Crystal; System; Theory; Remark; In 3d chemical shift in binding energy, referenced to the average of all In sites in the defect-free film [eV]
a-InGaZnO4 (low density, 5.24 g/cc); "In atom (with a share of the trapped electrons; neighbours O at 2.15, 2.18, 2.31 and 2.35 Å; nearest metal Zn at 2.64 Å; 2.8 Å from the defect) at interstitial H (charge -1; as a hydroxyl; nearest metals Ga at 2.5 Å, In at 2.8 Å, Zn at 3.1 Å, Ga at 3.2 Å and Zn at 5.4 Å)"; r2SCAN ΔSCF; "not checked against measurements; a learned potential made the glass; it may ionize in a larger cell; metals trap two of the electrons, and in HSE06 such forms are almost never as stable as charge +1; includes a lasting rearrangement of the glass; without the cell's charged background, about 0.2 eV higher per unit of positive charge"; -0.42